Computed values

Calculations on Ca1 Mg6 Ni6 (Immm) with r²SCAN yield a plasma frequency of 4.19 eV, a rms Fermi velocity of 4.32 ×10⁵ m/s, a resistivity times mean free path of 12.8 ×10⁻¹⁶ Ω m², a lowest plasma frequency of 3.53 eV, a highest plasma frequency of 5.20 eV and a resistivity times mean free path along best axis of 8.98 ×10⁻¹⁶ Ω m². With r²SCAN, we obtain for Mn4Se3S2 (C2/m) a plasma frequency of 2.50 eV, a rms Fermi velocity of 3.89 ×10⁵ m/s, a resistivity times mean free path of 32.7 ×10⁻¹⁶ Ω m², a lowest plasma frequency of 1.77 eV, a highest plasma frequency of 2.83 eV and a resistivity times mean free path along best axis of 25.0 ×10⁻¹⁶ Ω m².